aluminum vacancy point defect sitting on the 180° wall between polar domains, wall plane (21-30), in AlN with the wurtzite (B4) structure, stepped IDB* (a kink each 2½ cells), propagating through movement of those kinks, net defect charge -3, one defect in each 123 Å² of wall
functional: HSE06 on r²SCAN+rVV10 geometries
remark: not checked against measurements; uncorrected for its images' field, which can attract the wall
highest overall climb for the wall to pass the defect (easier direction): 2.213 eV
highest overall climb for the wall to pass the defect (harder direction): 2.253 eV

vacancy of O at the head-to-tail 90° domain wall on (011) in polar orthorhombic (Pca21) HfO2, a twin that exchanges b and c, by the operation (a,c,b), charge 0, defect at (0.25, 0.75, 0.25) of the non-polar parent's cell, O site 3-fold in one domain and 4-fold in the other, one defect per 74 Å² of wall, wall moving with oxygen staying in its cation tetrahedron
functional: PBEsol on r²SCAN+rVV10 geometries
remark: not checked against measurements; the wall slides freely from some places
highest overall climb for the wall to pass the defect (easier direction): 0.300 eV
highest overall climb for the wall to pass the defect (harder direction): 0.559 eV